Simulation summary

Mo₂Pd₂NiSi₄ (P3m1, No. 156); PBEsol; atomic volume: 15.3 Å³ per atom